Within hybrid DFT (HSE06), trigonal CaZn2P2 (space group P-3m1, trigonal) is found to have a total magnetic moment per atom of 0.0 Bohr magnetons per atom.

hexagonal Mo3Re3BeSi2 (space group P-62m, hexagonal) was studied in DFT (r2SCAN), where its total magnetic moment per atom equals 0.0 Bohr magnetons per atom.

trigonal Sc3C2Cl (space group P-3m1, trigonal) was studied in DFT (r2SCAN), where its total magnetic moment per atom equals 0.0 Bohr magnetons per atom.

Within r2SCAN+rVV10, tetragonal Sr2AuBi (space group I4/mmm, tetragonal) is found to have a total magnetic moment per atom of 0.0 Bohr magnetons per atom.

Within DFT (r2SCAN), M-type lutetium orthotantalate is found to have a total magnetic moment per atom of 0.0 Bohr magnetons per atom.

Within r2SCAN+rVV10, orthorhombic K2AgBi (space group Cmcm, orthorhombic) is found to have a total magnetic moment per atom of 0.0 Bohr magnetons per atom.

Within r2SCAN+rVV10, rhombohedral Na3CrO3F3 (space group R3, rhombohedral) is found to have a total magnetic moment per atom of 0.0 Bohr magnetons per atom.

Within DFT (r2SCAN), CaCuGe (space group P-6m2) is found to have a total magnetic moment per atom of 0.0 Bohr magnetons per atom.

hexagonal perovskite barium nickel trioxide was studied in r2SCAN+U+rVV10, where its total magnetic moment per atom equals 0.0 Bohr magnetons per atom.

Within DFT (r2SCAN), tetragonal Li4PdH4 (space group P4/mmm, tetragonal) is found to have a total magnetic moment per atom of 0.0 Bohr magnetons per atom.

Within r2SCAN+rVV10, hexagonal disodium diselenide (Na2Se2) (space group P63/mmc, hexagonal) is found to have a total magnetic moment per atom of 0.0 Bohr magnetons per atom.

tetragonal samarium oxide bromide (SmOBr) (space group P4/nmm, tetragonal) was studied in r2SCAN+rVV10 (remark: 4f moments left out), where its total magnetic moment per atom equals 0.0 Bohr magnetons per atom.

tetragonal Rb2SeCl4 (space group P4/mmm, tetragonal) was studied in r2SCAN+rVV10, where its total magnetic moment per atom equals 0.0 Bohr magnetons per atom.

tetragonal lithium orthoantimonate (Li3SbO4) (space group I4/mmm, tetragonal) was studied in DFT (r2SCAN), where its total magnetic moment per atom equals 0.0 Bohr magnetons per atom.

Within DFT (r2SCAN), cubic Ca2Al3O6 (space group I-43m, cubic) is found to have a total magnetic moment per atom of 0.0 Bohr magnetons per atom.

trigonal Tc2Al3 (space group P-3m1, trigonal) was studied in DFT (r2SCAN), where its total magnetic moment per atom equals 0.0 Bohr magnetons per atom.